DFT results

ωB97M-V/C-PCM//B3LYP-D4 predicts that HF2⁻ attack on a Si(OSiH3)(OH)2-OH cluster representing SiO2 with Si–O bond rupture in aqueous medium (3 further explicit waters, etchant at 1 mol/L, associative path) (remark: this method missed its lab check; the change with temperature is unreliable) has a log10 of the Eyring rate per bond in s⁻¹ (80 °C, 1 mol/L of etchant) of 4.1.
ωB97M-V/C-PCM//B3LYP-D4 gives Si–Ge bond cleavage in SiH2(GeH3)-GeH3 (a cluster model of SiGe) by NH3 in aqueous solution (3 further explicit waters, etchant at 1 mol/L, direct path with no adduct) (remark: this method missed its lab check; the change with temperature is unreliable; ωB97M-V's barriers for Ge and SiGe are far above those from measured etch rates) a log10 of the Eyring rate per bond in s⁻¹ (80 °C, 1 mol/L of etchant) of -7.9.
PBE0-D3(BJ)/SMD//B3LYP-D4 gives Si-N cleavage by F⁻(aq) + NH4⁺(aq) in Si(NHSiH3)3-NH2 (SiN cluster model) (3 further explicit waters, etchant at 1 mol/L, its parts already together, associative path) (remark: this method missed its lab check; the change with temperature is unreliable; ωB97M-V's Si-N barriers are far below those from measured etch rates) a log10 of the Eyring rate per bond in s⁻¹ (80 °C, 1 mol/L of preassociated etchant) of 4.1.
DLPNO-CCSD(T)/CBS//B3LYP-D4 plus ωB97M-V/SMD solvation gives the acid hydrolysis of the Si–Cl bond in SiH2(SiH3)–Cl (a cluster model of halogen-etched silicon) by H3O⁺ in aqueous solution (3 further explicit waters, etchant at 1 mol/L, associative path) (remark: this method missed its lab check; the change with temperature is unreliable; probably too high, as the hydronium must stay beside the bond) a log10 of the Eyring rate per bond in s⁻¹ (80 °C, 1 mol/L of etchant) of -0.3 and a log10 of the Eyring rate per bond in s⁻¹ (160 °C, 1 mol/L of etchant) of 0.3.